## LaSc3(BO3)4 (C2/c), at 300 K
DFT-r2SCAN results
frequency below which heat is carried in 100 nm grains (50%): 103 cm-1
frequency below which heat is carried in 100 nm grains (90%): 291 cm-1

## huntite-type LaFe3(BO3)4, at a temperature of 600 K
r2SCAN+U results
frequency below which heat is carried in 100 nm grains (50%): 99 cm-1
frequency below which heat is carried in 100 nm grains (90%): 267 cm-1

## Ba2SrBi2 (P-3m1), at a temperature of 300 K
r2SCAN+rVV10 results
frequency below which heat is carried in 100 nm grains (50%): 31 cm-1
frequency below which heat is carried in 100 nm grains (90%): 80 cm-1

## CaCrO(AsO4) (C2/c), at 600 K
r2SCAN+U results
frequency below which heat is carried in 100 nm grains (50%): 91 cm-1
frequency below which heat is carried in 100 nm grains (90%): 466 cm-1

## Zn2Ni3O8 (P63mc), at a temperature of 600 K
r2SCAN+U results
frequency below which heat is carried in 100 nm grains (50%): 86 cm-1
frequency below which heat is carried in 100 nm grains (90%): 353 cm-1

## Nd2O2(O2) (C2/m), at a temperature of 300 K
DFT-r2SCAN results
frequency below which heat is carried in 100 nm grains (50%): 99 cm-1
frequency below which heat is carried in 100 nm grains (90%): 203 cm-1

## Co2(TeO3)F2 (Pnma), at 600 K
r2SCAN+U results
frequency below which heat is carried in 100 nm grains (50%): 62 cm-1
frequency below which heat is carried in 100 nm grains (90%): 250 cm-1

## TaNSe (R-3m), at a temperature of 300 K
r2SCAN+rVV10 results
frequency below which heat is carried in 100 nm grains (50%): 101 cm-1
frequency below which heat is carried in 100 nm grains (90%): 173 cm-1

## Sr2TbRuO6 (P21/c), at 600 K
DFT-r2SCAN results
frequency below which heat is carried in 100 nm grains (50%): 62 cm-1
frequency below which heat is carried in 100 nm grains (90%): 207 cm-1

## Ag3FeV2O8 (C2/c), at 300 K
r2SCAN+U results
frequency below which heat is carried in 100 nm grains (50%): 67 cm-1
frequency below which heat is carried in 100 nm grains (90%): 382 cm-1

## Ba2Ag2SbP (P-6m2), at a temperature of 300 K
r2SCAN+rVV10 results
remark: These force constants put the top of the spectrum at 240 cm⁻¹, where frozen waves give 228, so the fit is doubtful
frequency below which heat is carried in 100 nm grains (50%): 53 cm-1
frequency below which heat is carried in 100 nm grains (90%): 102 cm-1

## beta-NaAlO2, at a temperature of 300 K
DFT-r2SCAN results
frequency below which heat is carried in 100 nm grains (50%): 97 cm-1
frequency below which heat is carried in 100 nm grains (90%): 282 cm-1

## La2Ti2O7 (C2/m), at a temperature of 600 K
DFT-r2SCAN results
frequency below which heat is carried in 100 nm grains (50%): 67 cm-1
frequency below which heat is carried in 100 nm grains (90%): 363 cm-1

## Cr4SnSe8 (F-43m), at a temperature of 600 K
DFT-r2SCAN results
frequency below which heat is carried in 100 nm grains (50%): 46 cm-1
frequency below which heat is carried in 100 nm grains (90%): 94 cm-1

## Sr2SnO2S2 (C2/m), at a temperature of 600 K
DFT-r2SCAN results
frequency below which heat is carried in 100 nm grains (50%): 61 cm-1
frequency below which heat is carried in 100 nm grains (90%): 261 cm-1

## RbDy(SO4)2 (Pnna), at a temperature of 600 K
DFT-r2SCAN results
frequency below which heat is carried in 100 nm grains (50%): 49 cm-1
frequency below which heat is carried in 100 nm grains (90%): 165 cm-1

## Gd5V2O12 (C2), at a temperature of 600 K
r2SCAN+U results
frequency below which heat is carried in 100 nm grains (50%): 64 cm-1
frequency below which heat is carried in 100 nm grains (90%): 197 cm-1

## Ca3Al3SbSi2O14 (P321), at a temperature of 300 K
DFT-r2SCAN results
frequency below which heat is carried in 100 nm grains (50%): 124 cm-1
frequency below which heat is carried in 100 nm grains (90%): 506 cm-1

## defect chalcopyrite CdGa2Se4, at a temperature of 300 K
r2SCAN+rVV10 results
frequency below which heat is carried in 100 nm grains (50%): 41 cm-1
frequency below which heat is carried in 100 nm grains (90%): 80 cm-1

## BaHgO2 (R-3m), at a temperature of 300 K
DFT-r2SCAN results
frequency below which heat is carried in 100 nm grains (50%): 39 cm-1
frequency below which heat is carried in 100 nm grains (90%): 116 cm-1

## LuBi2O4I (P4/mmm), at a temperature of 300 K
DFT-r2SCAN results
frequency below which heat is carried in 100 nm grains (50%): 73 cm-1
frequency below which heat is carried in 100 nm grains (90%): 313 cm-1

## Bi4O3(BO3)2 (P21/c), at a temperature of 300 K
DFT-r2SCAN results
frequency below which heat is carried in 100 nm grains (50%): 31 cm-1
frequency below which heat is carried in 100 nm grains (90%): 270 cm-1

## AuSbTe (C2/c), at 300 K
r2SCAN+rVV10 results
frequency below which heat is carried in 100 nm grains (50%): 36 cm-1
frequency below which heat is carried in 100 nm grains (90%): 61 cm-1

## SrBr2 (Pnma), at a temperature of 300 K
r2SCAN+rVV10 results
frequency below which heat is carried in 100 nm grains (50%): 37 cm-1
frequency below which heat is carried in 100 nm grains (90%): 106 cm-1

## LuAsO4 (I41/amd), at a temperature of 600 K
DFT-r2SCAN results
frequency below which heat is carried in 100 nm grains (50%): 76 cm-1
frequency below which heat is carried in 100 nm grains (90%): 266 cm-1

## tetrarooseveltite (BiAsO4), at a temperature of 600 K
DFT-r2SCAN results
frequency below which heat is carried in 100 nm grains (50%): 100 cm-1
frequency below which heat is carried in 100 nm grains (90%): 412 cm-1

## Ga2TeSeS (Cc), at a temperature of 600 K
r2SCAN+rVV10 results
frequency below which heat is carried in 100 nm grains (50%): 41 cm-1
frequency below which heat is carried in 100 nm grains (90%): 80 cm-1

## CoMn3O8 (R-3m), at a temperature of 600 K
r2SCAN+U+rVV10 results
frequency below which heat is carried in 100 nm grains (50%): 165 cm-1
frequency below which heat is carried in 100 nm grains (90%): 326 cm-1

## ZrGeTeSe3 (Cmc21), at a temperature of 300 K
r2SCAN+rVV10 results
frequency below which heat is carried in 100 nm grains (50%): 50 cm-1
frequency below which heat is carried in 100 nm grains (90%): 99 cm-1

## FeCr2SeS3 (Cm), at a temperature of 600 K
DFT-r2SCAN results
frequency below which heat is carried in 100 nm grains (50%): 66 cm-1
frequency below which heat is carried in 100 nm grains (90%): 168 cm-1

## In7GeIrO8 (F-43m), at a temperature of 600 K
DFT-r2SCAN results
frequency below which heat is carried in 100 nm grains (50%): 48 cm-1
frequency below which heat is carried in 100 nm grains (90%): 129 cm-1

## Ba3Al10GeO20 (C2/m), at a temperature of 600 K
DFT-r2SCAN results
frequency below which heat is carried in 100 nm grains (50%): 82 cm-1
frequency below which heat is carried in 100 nm grains (90%): 459 cm-1